First-principles data

- BaCeCl₅ (barium cerium chloride) (#15): a test of r2SCAN+U's magnetic order (no splitting calculated) (remark: not an altermagnet) HSE06-calculated average altermagnetic (AM) splitting of opposite-spin bands 0.000 eV